At the RPA on r2SCAN's orbitals level, an extra Ag atom in amorphous HfO2 (charge +1, mean over cells) (remark: not checked against measurements; a learned potential made the glass; a lower path may be missing; the glass settles at the lowest site, which raises the barrier; from 1 of 4 cells) shows a change from r2SCAN in the barrier to migrate 10 Å from the lowest site of 0.18 eV.
At the RPA on r2SCAN's orbitals level, a single interstitial Li atom in a-HfSiO₄ (charge +1, mean over cells) (remark: not checked against measurements; a learned potential made the glass; from 1 of 3 cells) shows a change from r2SCAN in the barrier to migrate 10 Å from the lowest site of -0.02 eV.
According to RPA on r2SCAN's orbitals, a single interstitial Ag atom in a-Si₄O₅N₂ (charge +1, mean over cells) (remark: not checked against measurements; a learned potential made the glass; from 1 of 2 cells) has a change from r2SCAN in the barrier to migrate 10 Å from the lowest site of -0.02 eV.